Simulation summary

adsorbate-free Cu(111), surface Cu atom (bonded to 9 Cu, and to O of the adsorbate; 0.1 Å above the adsorbate-free surface's top heavy atom) beside intact adsorbed SiPh(OMe)3, surface coverage 0.67 nm⁻²
functional: RPBE ΔSCF on r²SCAN+rVV10 geometries
remark: its lab check passed, but had no case like this
Cu 2p3/2 binding energy (referenced to the Fermi level, calibrated to one measured line): 932.51 eV
Cu 2p3/2 CLS relative to the substrate component: -0.30 eV